First-principles data

Task: estimate the transition-state theory on HSE06-D3(BJ)//r2SCAN+rVV10 result for the etch step (*O)3Si(OSi(CH3)3) + HF(g) → (*O)3SiF + Si(CH3)3(OH)(g) (HF replacing OSi(CH3)3) on a-SiO$_2$ with 2.1 OSiMe3/nm² and 2.1 OH/nm² (at the Si that starts bonded to O at 1.59, O at 1.61, O at 1.65 and O at 1.65 Å, whose 1.59 Å bond breaks, 1.45 nm² cell) (remark: r2SCAN+rVV10 missed its lab check on barriers; one patch of a glass that a learned potential made; one site of one small amorphous model).
Answer: log base 10 of the number of barrier crossings per second per open site from the gas at 25 °C and 1 Torr -10.2, log base 10 of the number of barrier crossings per second per open site from the gas at 250 °C and 1 Torr -4.7, log base 10 of the number of barrier crossings per second per open site from the gas at 600 °C and 1 Torr -1.7, decadic logarithm of the barrier-crossing rate constant in s⁻¹ from the adsorbed state at 25 °C -5.8, decadic logarithm of the barrier-crossing rate constant in s⁻¹ from the adsorbed state at 250 °C 2.2 and decadic logarithm of the barrier-crossing rate constant in s⁻¹ from the adsorbed state at 600 °C 6.4

Q: What does transition-state theory on HSE06-D3(BJ)//r2SCAN+rVV10 with a ωB97M-V cluster correction give for the reaction PH3(g) → PH2* + H* (dissociative adsorption) at the two atoms of one dimer (bare Si and bare Si) on otherwise Cl-covered Si(001) with a (2×1) reconstruction (2.36 nm² cell) (remark: r2SCAN+rVV10 missed its lab check on barriers)?
A: The decadic logarithm of the rate per available site in 1/s, from the gas phase over the barrier, at 1 Torr and 600 °C is 4.7, the decadic logarithm of the rate per available site in 1/s, from the gas phase over the barrier, at 1 Torr and 800 °C is 4.3, the decadic logarithm of the rate per available site in 1/s, from the gas phase over the barrier, at 1 Torr and 1000 °C is 4.0, the log k (base 10, s⁻¹) referenced to the adsorbed state, T = 400 °C is 5.7, the log k (base 10, s⁻¹) referenced to the adsorbed state, T = 600 °C is 7.3 and the log k (base 10, s⁻¹) referenced to the adsorbed state, T = 800 °C is 8.3.

Task: estimate the transition-state theory on r2SCAN+rVV10 result for the etch step (*Ge)(*Si)SiF2 + HF(g) → (*Si)SiF3 + *GeH (HF breaking the Si-Ge back bond; once the site has reacted with 1 HF) on Si$_{0.5}$Ge$_{0.5}$(100)-(2×1) slab with every dimer atom bonded to a single H (at a site where one Si atom starts bonded to F at 1.60, F at 1.60, Si at 2.35, Ge at 2.38 Å, 1.22 nm² cell) (remark: this method missed its lab check on barriers; one random arrangement of the alloy).
Answer: log10 of the rate in s⁻¹ at which a free site reacts over the barrier with the gas at 1 Torr, 25 °C -14.6, log10 of the rate in s⁻¹ at which a free site reacts over the barrier with the gas at 1 Torr, 250 °C -7.1, log10 of the rate in s⁻¹ at which a free site reacts over the barrier with the gas at 1 Torr, 600 °C -3.0, common logarithm of the elementary-step rate constant in s⁻¹ at 25 °C, referenced to the adsorbed state -8.4 and common logarithm of the elementary-step rate constant in s⁻¹ at 250 °C, referenced to the adsorbed state 0.2

Task: estimate the transition-state theory on rev-vdW-DF2//r2SCAN+rVV10 result for the reaction N-H* + AlMe2Cl → N-AlMeCl* + CH4 (first ligand exchange) on β-Si3N4(0001) with 6.0 NH2 and 6.0 NH per nm² (1.50 nm² cell) (remark: r2SCAN+rVV10 missed its lab check on barriers).
Answer: decadic logarithm of the rate per available site in 1/s, from the gas phase over the barrier, at 1 Torr and 300 °C 1.9, decadic logarithm of the rate per available site in 1/s, from the gas phase over the barrier, at 1 Torr and 400 °C 1.5, log k (base 10, s⁻¹) referenced to the adsorbed state, T = 100 °C -3.5, log k (base 10, s⁻¹) referenced to the adsorbed state, T = 200 °C 0.0, log k (base 10, s⁻¹) referenced to the adsorbed state, T = 300 °C 2.2 and log k (base 10, s⁻¹) referenced to the adsorbed state, T = 400 °C 3.8